DFT results

hybrid DFT (HSE06) gives the (11-20) surface of Pb2SnSSe2 (P-3m1) (4.2 Å film) a calculated Eg (direct) of 2.037 eV.